Simulation summary

Ga2O3 with an amorphous structure, Ga atom (bonded to 4 O; 3.41 Å from the defect) at interstitial H (charge +1; as a hydroxyl; nearest metals Ga at 2.4 Å, Ga at 2.6 Å, Ga at 2.6 Å, Ga at 3.1 Å and Ga at 3.4 Å) | r2SCAN (remark: such values missed their lab check; a learned potential made the glass; includes a lasting rearrangement of the glass) | C_Q (e²qQ/h) of ⁷¹Ga: 24.2 MHz | electric field gradient asymmetry parameter: 0.64
free pair of neutral sodium and titanium atoms, lowest electronic state found, unrestricted calculation | scalar-relativistic r2SCAN | ⟨S**2⟩ at r = 0.4 Å: 0.76 | ⟨S**2⟩ at r = 0.45 Å: 0.75 | ⟨S**2⟩ at r = 0.5 Å: 0.75 | ⟨S**2⟩ at r = 0.6 Å: 0.75 | ⟨S**2⟩ at r = 0.7 Å: 0.76 | ⟨S**2⟩ at r = 0.8 Å: 0.78